compound  method  distance to the nearest Cu atom (at the easiest hop's saddle) [Å]  height above the clean surface's outermost atom (at the easiest hop's saddle) [Å]  Bader charge (at the easiest hop's saddle) [e]  magnitude of its Hirshfeld spin moment (at the easiest hop's saddle) [μB]
lone Au ad-atom on Cu(111)  r2SCAN+rVV10  2.45  1.98  -0.32  0.00